First-principles data

ditungsten carbide (space group P-31m), N bound to the W vacancy, N next to 5 W and 2 C, including the vacancy's formation, N taken from NH3 with release of H2, removed W referred to the pure element
functional: PBEsol on rescaled r2SCAN geometries
remark: not checked against measurements
solution energy E_sol excluding zero-point energy: 2.79 eV
ΔE_sol (with r2SCAN ZPE correction): 2.39 eV

Ta2N (space group P-31m), Pt on Ta's site
functional: PBEsol on r2SCAN geometries
remark: not checked against measurements
solution energy of Pt relative to bulk Pt and bulk Ta: 2.54 eV

Ti3SiC2 (space group P63/mmc), interstitial Zn
functional: r²SCAN
remark: not checked against measurements
Zn defect formation energy (reference: elemental bulk Zn): 1.19 eV

Ru2Al3 intermetallic (space group I4/mmm), tin substituting for ruthenium (SnRu), rich limits set by the pure elements or spontaneous vacancies, ignoring other compounds
functional: RPBE on r2SCAN geometries
remark: not checked against measurements
defect formation energy of dissolved Sn, Ru-rich chemical potentials, bulk Sn reference: 2.71 eV
defect formation energy of dissolved Sn, Al-rich chemical potentials, bulk Sn reference: 1.03 eV

molybdenum disilicide (space group I4/mmm), cadmium at an interstitial site (Cd_i)
functional: PBEsol on r2SCAN geometries
remark: not checked against measurements; may not be converged with the cell's size; a lower, disordered structure isn't counted; it pushes an atom of Si off its site
Cd defect formation energy (reference: elemental bulk Cd): 7.22 eV

Hf (space group P63/mmc), Cl trapped at a vacancy, Cl next to 5 Hf, including the vacancy's formation, Cl taken from HCl with release of H2
functional: r²SCAN
remark: not checked against measurements
solution energy E_sol excluding zero-point energy: 1.62 eV
solution energy E_sol including zero-point energy: 1.62 eV

a-SiO2 (1 OH per 6 Si, Si36O75H6 supercell), one NO molecule, at one cell's lowest site, centred 3.14 Å from the nearest atom of the undisturbed glass, closest contact N to H 2.10 Å
functional: rev-vdW-DF2 on r2SCAN+rVV10 geometries
remark: not checked against measurements; the glass is a bond-switching model; the search can miss sites where the gas takes an electron or reacts
dissolution energy (referenced to the free gas, negative if favorable): -0.36 eV

extra Mo atom in amorphous SiOₓ with x = 1.75, charge 0, mean over cells' lowest sites
functional: DD-PBE0 on r2SCAN geometries
remark: not checked against measurements; the glass is a bond-switching model
E_sol (ref. free Mo atom): -0.65 eV

Y atom dissolved interstitially in amorphous Ti37Al27C36, relaxed from the largest voids, mean over sites
functional: RPBE on r2SCAN geometries
remark: not checked against measurements; a learned potential made the glass
formation energy in the Y-rich limit (bulk Y reference): -0.04 eV

cobalt disilicide (space group Fm-3m), calcium substituting for silicon (CaSi), rich limits set by the pure elements or spontaneous vacancies, ignoring other compounds
functional: RPBE on r2SCAN geometries
remark: not checked against measurements
defect formation energy of dissolved Ca, Co-rich chemical potentials, bulk Ca reference: 2.22 eV
defect formation energy of dissolved Ca, Si-rich chemical potentials, bulk Ca reference: 2.84 eV

Nb2N (space group P-31m), Na on Nb's site, rich limits set by the pure elements or spontaneous vacancies, ignoring other compounds
functional: PBEsol on r2SCAN geometries
remark: not checked against measurements
defect formation energy of dissolved Na, Nb-rich chemical potentials, bulk Na reference: 2.80 eV
defect formation energy of dissolved Na, N-rich chemical potentials, bulk Na reference: 1.19 eV

zirconium diboride (space group P6/mmm), scandium substituting for zirconium (ScZr)
functional: optB86b-vdW on r2SCAN geometries
remark: not checked against measurements; may not be converged with the cell's size
solution energy of Sc relative to bulk Sc and bulk Zr: 0.05 eV

RuSi (space group Pm-3m), Cu on Si's site
functional: PBEsol on r2SCAN geometries
remark: not checked against measurements; may not be converged with the cell's size
solution energy of Cu relative to bulk Cu and bulk Si: 0.96 eV

an extra Sn atom in amorphous La2O3, charge +1, Fermi level at mid-gap, mean over cells' lowest sites
functional: r2SCAN+rVV10 on r2SCAN geometries
remark: not checked against measurements; a learned potential made the glass; charge or spin leaves the guest in some cells; the glass settled further in some cells
formation energy in the Sn-rich limit (bulk Sn reference): 0.22 eV
E_sol (ref. free Sn atom): -3.17 eV

amorphous MgSiO3, one H2O molecule, at one cell's lowest site, centred 2.4 Å from the nearest atom of the undisturbed glass, closest contact H to O 1.79 Å
functional: r2SCAN on r2SCAN+rVV10 geometries
remark: not checked against measurements; a learned potential made the glass; for the intact gas, which may also react with the glass
dissolution energy (referenced to the free gas, negative if favorable): -0.68 eV

titanium (space group P6_3/mmc), iron at an interstitial site (Fe_i)
functional: optB86b-vdW on r2SCAN geometries
remark: not checked against measurements
Fe defect formation energy (reference: elemental bulk Fe): 0.98 eV

trimolybdenum silicide (space group Pm-3n), manganese substituting for molybdenum (MnMo), rich limits set by the pure elements or spontaneous vacancies, ignoring other compounds
functional: RPBE on r2SCAN geometries
remark: not checked against measurements
defect formation energy of dissolved Mn, Mo-rich chemical potentials, bulk Mn reference: 0.47 eV
defect formation energy of dissolved Mn, Si-rich chemical potentials, bulk Mn reference: 0.07 eV

tungsten (space group Pm-3n), substitutional silicon dopant (SiW), the lowest of the inequivalent sites
functional: r²SCAN
remark: not checked against measurements
Si defect formation energy (reference: elemental bulk Si): 0.15 eV

Ta4N5 (space group I4/m), Zn on N's site, the lowest of the inequivalent sites
functional: optB86b-vdW on r2SCAN geometries
remark: not checked against measurements
solution energy of Zn relative to bulk Zn and N2: 4.09 eV

V2AlC (space group P63/mmc), Mn on C's site
functional: PBEsol on r2SCAN geometries
remark: not checked against measurements
Mn impurity formation energy, referenced to bulk Mn and diamond: 4.89 eV

titanium diboride (space group P6/mmm), rhodium substituting for boron (RhB)
functional: RPBE on r2SCAN geometries
remark: not checked against measurements; may not be converged with the cell's size
solution energy of Rh relative to bulk Rh and bulk B: 5.61 eV

purple plague (space group Fm-3m), potassium substituting for aluminum (KAl)
functional: optB86b-vdW on r2SCAN geometries
remark: not checked against measurements; may not be converged with the cell's size
solution energy of K relative to bulk K and bulk Al: 2.99 eV

molybdenum mononitride (space group Pnma), gold substituting for molybdenum (AuMo)
functional: r²SCAN
remark: not checked against measurements; the perfect host can distort, which makes this less sure
solution energy of Au relative to bulk Au and bulk Mo: 4.97 eV

IrO2 (space group P42/mnm), Co on O's site
functional: optB86b-vdW on r2SCAN geometries
remark: not checked against measurements
solution energy of Co relative to bulk Co and O2: 5.05 eV

RuTi (space group Pm-3m), C trapped at a vacancy of Ti, C next to 4 Ru and 1 Ti, including the vacancy's formation, C taken from CH4 with release of H2, removed Ti referred to the pure element
functional: PBEsol on rescaled r2SCAN geometries
remark: not checked against measurements
solution energy E_sol excluding zero-point energy: 5.93 eV
ΔE_sol (with r2SCAN ZPE correction): 5.36 eV

tungsten disilicide (space group I4/mmm), sulfur at an interstitial site (S_i), most stable site, S next to 6 Si and 2 W, S taken from H2S with release of H2
functional: PBEsol on rescaled r2SCAN geometries
remark: not checked against measurements
solution energy E_sol excluding zero-point energy: 6.72 eV
ΔE_sol (with r2SCAN ZPE correction): 6.67 eV

zirconium carbide (space group Fm-3m), cadmium at an interstitial site (Cd_i)
functional: optB86b-vdW on r2SCAN geometries
remark: not checked against measurements; it pushes an atom of C off its site
Cd defect formation energy (reference: elemental bulk Cd): 7.82 eV

dimolybdenum carbide (space group Pbcn), fluorine at an interstitial site (F_i), most stable site, F taken from F2 gas
functional: RPBE on rescaled r2SCAN geometries
remark: not checked against measurements
solution energy E_sol excluding zero-point energy: 1.12 eV
ΔE_sol (with r2SCAN ZPE correction): 1.14 eV

nickel disilicide (space group Fm-3m), niobium at an interstitial site (Nb_i)
functional: r²SCAN
remark: not checked against measurements
Nb defect formation energy (reference: elemental bulk Nb): 0.25 eV

extra Ni atom in phosphosilicate glass with one P to eight Si, charge 0, mean over cells' lowest sites
functional: r²SCAN
remark: not checked against measurements; the glass is a bond-switching model
formation energy in the Ni-rich limit (bulk Ni reference): 2.31 eV
E_sol (ref. free Ni atom): -2.28 eV

ruthenium aluminide (space group Pm-3m), rhenium substituting for ruthenium (ReRu)
functional: r²SCAN
remark: not checked against measurements
solution energy of Re relative to bulk Re and bulk Ru: 1.24 eV

amorphous Nb2O5, one Kr atom, at one cell's lowest site, centred 2.88 Å from the nearest atom of the undisturbed glass, closest contact Kr to O 2.97 Å
functional: PBE0-D3(BJ) on r2SCAN+rVV10 geometries
remark: not checked against measurements; a learned potential made the glass
dissolution energy (referenced to the free gas, negative if favorable): -0.07 eV